{"formula": "4H-SiC", "sg": "P63mc", "case": "silicon-site scandium adjacent to an oxygen interstitial (Sc_Si–O_i), 4H polytype, charge 0, spin 1/2, on the quasi-cubic site of Si, about Cs symmetry, nucleus: Si with 1 O at 1.66 Å and 3 C at 1.84 to 1.86 Å, 2.66 Å from the atom with the most spin", "xc": "PBEsol on HSE06 geometries", "remark": "the isotropic part lacks core polarization", "isotropic hyperfine interaction with the ²⁹Si nucleus [MHz]": -31.9, "²⁹Si anisotropic hyperfine parameter b (with A∥ = a + 2b) [MHz]": -4.36}
{"formula": "diamond cubic Si", "case": "rhodium interstitial (Rh_i), charge +1, spin 1, about Td symmetry, nucleus: Si with 4 Si at 2.35 Å, 4.75 Å from the atom with the most spin, mean of 4 alike", "xc": "HSE06", "remark": "the isotropic part lacks core polarization", "isotropic hyperfine interaction with the ²⁹Si nucleus [MHz]": 1.07, "²⁹Si anisotropic hyperfine parameter b (with A∥ = a + 2b) [MHz]": -0.08}